First-principles data

r²SCAN+rVV10 run on free-standing (100) slab of monoclinic (P21/c) HfO2 with 6 cation layers, adsorbate density 1 NH3/27 Å² on each face (remark: not checked against measurements) finished: surface relaxation of the metal-layer spacing d_1,2 compared with the bulk crystal (first layer outermost, mean of both surfaces) = -1.6 %, surface relaxation of the metal-layer spacing d_2,3 compared with the bulk crystal (first layer outermost, mean of both surfaces) = 0.1 %, surface relaxation of the metal-layer spacing d_3,4 compared with the bulk crystal (first layer outermost, mean of both surfaces) = -0.4 %